First-principles data

In-Zn-O in the amorphous phase (In:Zn at. ratio 5:1), O atom (bonded to 2 In and 2 Zn; 2.85 Å from the defect) at interstitial H (charge -1; as H on metal; nearest metals In at 1.9 Å, In at 1.9 Å, In at 3.2 Å, In at 3.2 Å and In at 3.5 Å)
functional: DFT-r2SCAN
remark: such values missed their lab check; a learned potential made the glass; usually not the lowest form at this charge; includes a lasting rearrangement of the glass
quadrupole coupling C_Q of ¹⁷O: 1.77 MHz
field-gradient asymmetry η: 0.67

amorphous indium gallium zinc oxide with an atomic ratio of In:Ga:Zn = 1:3:6, O atom (bonded to 1 In and 2 Ga at 1.82 to 2.12 Å), pristine structure from quench run 6
functional: LAK on r2SCAN geometries
remark: such values missed their lab check; a learned potential made the glass
quadrupole coupling C_Q of ¹⁷O: 4.60 MHz

Ga-Zn-O in the amorphous phase (Ga:Zn at. ratio 1:1), O atom (bonded to 1 Ga and 3 Zn; 3.24 Å from the defect) at interstitial H (charge +1; as a hydroxyl; nearest metals Ga at 2.4 Å, Ga at 2.5 Å, Zn at 2.8 Å, Zn at 2.8 Å and Ga at 3.0 Å)
functional: DFT-r2SCAN
remark: such values missed their lab check; a learned potential made the glass; the sign means little, as η is near 1
quadrupole coupling C_Q of ¹⁷O: -1.91 MHz
field-gradient asymmetry η: 0.93

amorphous indium gallium zinc oxide with an atomic ratio of In:Ga:Zn = 4:1:1, O atom (bonded to 2 In, 1 Ga and 1 Zn; 3.72 Å from the defect) at an O vacancy (charge +2; the missing O was bonded to 4 In; nearest metals In at 2.0 Å, In at 2.3 Å, In at 2.5 Å, In at 2.6 Å and In at 3.1 Å)
functional: LAK on r2SCAN geometries
remark: such values missed their lab check; a learned potential made the glass; includes a lasting rearrangement of the glass
quadrupole coupling C_Q of ¹⁷O: -1.38 MHz